First-principles data

With r2SCAN+rVV10, we obtain for the band of the O-H stretch of OH bonded to Hf and Si (one mode per cell) at the reacting site after the step O-Hf(OMe)3* → O-HfH(OMe)2* + H2C=O (earlier: Hf(OMe)4 monomer binds at O-H and loses OMe as MeOH) on α-cristobalite SiO2(101) with 4.9 single silanols per nm² (1.6 nm² cell) (remark: not checked against measurements; the product may have lower forms) an integrated IR absorption intensity per cell, polarised along the surface normal of 6.6 km/mol.
With r2SCAN+rVV10, we obtain for the band of the antisymmetric Hf-N stretch of NH2 bonded to Hf (mixed with the motion of the slab's own bonds; the higher in wavenumber of 2 such; one mode per cell) at the reacting site after the step N-H* + N-Hf(NH2)3* → (N)2Hf(NH2)2* + NH3 (earlier: HfCl4 binds at N-H and loses Cl as HCl, then NH3 replaces the grafted group's Cl with NH2, releasing HCl (three times)) on β-Si₃N₄(0001) functionalized with NH₂ at 6.0/nm² and NH at 6.0/nm² (1.5 nm² surface cell) (remark: not checked against measurements; the product may have lower forms; less sure, as it couples to atoms that were held) an integrated IR absorption intensity per cell, polarised along the surface normal of 2.3 km/mol.
With r2SCAN+rVV10, we obtain for the band of the Hf-F stretch of F bonded to Hf and W (mixed with the symmetric Hf-O stretch of OH bonded to two Hf; the higher in wavenumber of 2 such; 2 modes per cell) at the reacting site after the step O-H* + WF6 → O-WF5* + HF on (1̄11) facet of monoclinic HfO₂ hydroxylated to 2.3 terminal and 2.3 bridging OH sites per nm² (1.3 nm² surface cell) (remark: not checked against measurements; other bonds also changed, which the equation doesn't show; the product may have lower forms; less sure, as it couples to atoms that were held) an integrated IR absorption intensity per cell, polarised along the surface normal of 60 km/mol.
Calculations on the band of the Zr-O stretch of O bonded to two Zn and Zr (one mode per cell) at the reacting site before the step O-ZrCl3* + H2O → O-ZrCl2(OH)* + HCl (earlier: ZrCl4 binds at O-H and loses Cl as HCl) on amorphous InGaZnO₄ surface model (OH coverage = 6.9 nm⁻²) (1.2 nm² surface cell) with GGA-PBEsol (remark: not checked against measurements; one small patch, and a learned potential made the glass; other bonds also changed, which the equation doesn't show) yield an integrated IR absorption intensity per cell, polarised along the surface normal of 91 km/mol.
Calculations on the band of the antisymmetric Si-H stretch of SiH3 bonded to C (mixed with the antisymmetric Si-H stretch of SiH3 bonded to Si; one mode per cell) at the reacting site after the step Si2H6(g) → SiH3* + SiH3* (at the two atoms of one dimer (bare Si and bare C)) on (2×1) Si(001) with H termination everywhere else (2.4 nm² surface cell) with GGA-PBEsol (remark: not checked against measurements; the product may have lower forms) yield an integrated IR absorption intensity per cell, polarised along the surface normal of 0.0 km/mol.
With r2SCAN+rVV10, we obtain for the band of the symmetric Ru-O stretch of O bonded to three Ru (the lower in wavenumber of 2 such; one mode per cell) at the reacting site after the step RuO4 → RuO3* + O* on bare Ru(0001) surface (1.0 nm² surface cell) (remark: not checked against measurements; the product may have lower forms) an integrated IR absorption intensity per cell, polarised along the surface normal of 1.6 km/mol.
Calculations on the band of the Ga-N stretch of NH2 bonded to Ga (one mode per cell) at the reacting site after the step N-H* + SiMe3(NMe2) → N-SiMe3* + HNMe2 on GaN(101̄0) surface with each top-layer Ga capped by one NH₂ and each top-layer N by one H (1.0 nm² surface cell) with rev-vdW-DF2 (remark: not checked against measurements; the product may have lower forms) yield an integrated IR absorption intensity per cell, polarised along the surface normal of 9.4 km/mol.
Calculations on the band of the symmetric Ir-O stretch of O bonded to three Ir (one mode per cell) at the reacting site after the step RuO4 → RuO3* + O* on bare Ir(111) surface (1.0 nm² surface cell) with rev-vdW-DF2 (remark: not checked against measurements; the product may have lower forms) yield an integrated IR absorption intensity per cell, polarised along the surface normal of 1.7 km/mol.